* Y2RuIrAl in Imm2: r2SCAN meta-GGA occupation n_3p per Al atom 2.1, occupied Al 3p band center relative to the Fermi level -3.08 eV
* CaGaSi in P-6m2: r2SCAN meta-GGA occupation n_4s per Ga atom 1.1, occupied Ga 4s band center relative to the Fermi level -8.04 eV, occupation n_4p per Ga atom 2.7, occupied Ga 4p band center relative to the Fermi level -3.65 eV, occupation n_3p per Si atom 3.3, occupied Si 3p band center relative to the Fermi level -3.46 eV
* ordered ZnTe0.5Se0.5 in No. 160: r2SCAN+rVV10 occupation n_4p per Se atom 5.1, Se 4p-band center vs. VBM (occupied states) -3.13 eV
* H2Na2Pd in No. 139: r2SCAN meta-GGA occupation n_4d per Pd atom 9.6, occupied Pd 4d band center relative to the Fermi level -2.54 eV, occupation n_1s per H atom 1.4, occupied H 1s band center relative to the Fermi level -4.66 eV
* Eu2LiO4Sm in No. 62: r2SCAN meta-GGA occupation n_2p per O atom 4.9, occupied O 2p band center relative to the Fermi level -4.95 eV
* WMoTe4 in Cmm2: r2SCAN+rVV10 occupation n_5p per Te atom 4.1, Te 5p-band center vs. VBM (occupied states) -3.09 eV
* Rh2RuSc3Si3 in No. 38: r2SCAN meta-GGA occupation n_3p per Si atom 3.0, occupied Si 3p band center relative to the Fermi level -3.20 eV
* NaIBr4 in C2/c: r2SCAN+rVV10 occupation n_5p per I atom 4.2, occupation n_4p per Br atom 5.4, Br 4p-band center vs. VBM (occupied states) -1.50 eV
* AuPd8Y3 in No. 160: r2SCAN meta-GGA occupation n_4d per Y atom 1.9, occupied Y 4d band center relative to the Fermi level -2.73 eV, occupation n_4d per Pd atom 9.3, occupied Pd 4d band center relative to the Fermi level -2.94 eV, occupation n_5d per Au atom 9.7, occupied Au 5d band center relative to the Fermi level -4.17 eV
* Ag4Br5F2 in No. 12: r2SCAN+rVV10 occupation n_4d per Ag atom 9.7, occupied Ag 4d band center relative to the Fermi level -2.94 eV, occupation n_4p per Br atom 5.3, occupied Br 4p band center relative to the Fermi level -2.66 eV, occupation n_2p per F atom 5.7, occupied F 2p band center relative to the Fermi level -3.57 eV
* Cs2Sr2PuO6 in C2/m: r2SCAN+U occupation n_2p per O atom 4.9, O 2p-band center vs. VBM (occupied states) -2.18 eV
* C2CoGd in No. 38: r2SCAN meta-GGA occupation n_2p per C atom 3.2, occupied C 2p band center relative to the Fermi level -5.08 eV
* Al3IrSc3Si2 in No. 189: r2SCAN meta-GGA occupation n_3p per Si atom 3.2, occupied Si 3p band center relative to the Fermi level -3.41 eV
* As2VZr6 in No. 189: r2SCAN meta-GGA occupation n_4p per As atom 3.8, occupied As 4p band center relative to the Fermi level -3.86 eV
* Ni8Al2As in Immm: r2SCAN meta-GGA occupation n_3d per Ni atom 8.9, occupied Ni 3d band center relative to the Fermi level -1.93 eV, occupation n_3p per Al atom 2.6, occupied Al 3p band center relative to the Fermi level -3.97 eV, occupation n_4s per As atom 1.6, occupied As 4s band center relative to the Fermi level -12.89 eV
* GeSb2TeY4 in No. 10: r2SCAN+rVV10 occupation n_5s per Sb atom 1.5, occupied Sb 5s band center relative to the Fermi level -9.18 eV, occupation n_5p per Sb atom 3.9, occupied Sb 5p band center relative to the Fermi level -2.26 eV, occupation n_5s per Te atom 1.6, occupied Te 5s band center relative to the Fermi level -12.22 eV
* BaF8Ni2 in No. 5: r2SCAN+U occupation n_5p per Ba atom 6.0, Ba 5p-band center vs. VBM (occupied states) -9.49 eV, occupation n_3d per Ni atom 7.9, Ni 3d-band center vs. VBM (occupied states) -3.22 eV, occupation n_2p per F atom 5.6, F 2p-band center vs. VBM (occupied states) -2.70 eV
* Mo4Nd2O15 in No. 2: r2SCAN meta-GGA occupation n_5d per Nd atom 1.1, Nd 5d-band center vs. VBM (occupied states) -2.87 eV, occupation n_4d per Mo atom 3.4, Mo 4d-band center vs. VBM (occupied states) -3.72 eV, occupation n_2p per O atom 4.7, O 2p-band center vs. VBM (occupied states) -2.01 eV
* Cr2Ti6O15 in P-1: r2SCAN+U occupation n_3d per Cr atom 4.1, Cr 3d-band center vs. VBM (occupied states) -2.53 eV, occupation n_3d per Ti atom 1.8, Ti 3d-band center vs. VBM (occupied states) -4.47 eV, occupation n_2p per O atom 4.9, O 2p-band center vs. VBM (occupied states) -3.69 eV
* AgBa8IrPt2 in No. 10: r2SCAN meta-GGA occupation n_5p per Ba atom 6.0, occupied Ba 5p band center relative to the Fermi level -14.11 eV, occupation n_5d per Ir atom 8.9, occupied Ir 5d band center relative to the Fermi level -1.72 eV, occupation n_5d per Pt atom 9.5, occupied Pt 5d band center relative to the Fermi level -2.85 eV
* Ga6HfZn in No. 123: r2SCAN meta-GGA occupation n_4p per Ga atom 2.1, occupied Ga 4p band center relative to the Fermi level -4.16 eV
* Al3HfIr2NiSc2 in No. 38: r2SCAN meta-GGA occupation n_3d per Sc atom 1.8, occupied Sc 3d band center relative to the Fermi level -2.42 eV, occupation n_5d per Hf atom 3.0, occupied Hf 5d band center relative to the Fermi level -3.02 eV, occupation n_3d per Ni atom 8.9, occupied Ni 3d band center relative to the Fermi level -2.26 eV
* InIrPtZr in No. 119: r2SCAN meta-GGA occupation n_4d per Zr atom 3.0, occupied Zr 4d band center relative to the Fermi level -3.45 eV, occupation n_5d per Ir atom 8.0, occupied Ir 5d band center relative to the Fermi level -3.13 eV, occupation n_5d per Pt atom 8.9, occupied Pt 5d band center relative to the Fermi level -4.22 eV
* YRuSb2 in P4/nmm: r2SCAN meta-GGA occupation n_5p per Sb atom 3.4, occupied Sb 5p band center relative to the Fermi level -3.40 eV